DFT results

Q: What does r²SCAN with HSE06 band edges give for S on O's site in In2O(PO4) (P-1) (site 2i at 0.26 0.99 0.04)?
A: The unpaired-electron count n_unp at a net charge of +2 is 0.00, the unpaired-electron count n_unp at a net charge of +1 is 1 and the unpaired-electron count n_unp at a net charge of 0 is 0.00.

Q: What does r2SCAN meta-GGA give for the (10-10) 6H-perovskite Ru2YBa3O9 surface (outermost layer half a plane of Ba2Y2, subsurface O)?
A: The outward displacement of the outermost Ba atoms relative to the slab centre is -0.33 angstrom and the outward displacement of the outermost Y atoms relative to the slab centre is -0.13 angstrom.